InGaZnO4 (amorphous, quench rate = 3 K/ps), O atom (bonded to 1 In, 1 Ga and 1 Zn; 2.88 Å from the defect) at an O vacancy holding one H (charge -1; as H on metal; the missing O was bonded to 1 In, 1 Ga and 1 Zn; nearest metals In at 1.7 Å, Ga at 1.8 Å, Zn at 2.1 Å, Zn at 2.8 Å and Ga at 3.1 Å) / HSE06 on r²SCAN geometries (remark: such values missed their lab check; a learned potential made the glass; metals trap two of the electrons, and in HSE06 such forms are almost never as stable as charge +1) / ¹⁷O quadrupolar coupling constant C_Q: 3.50 MHz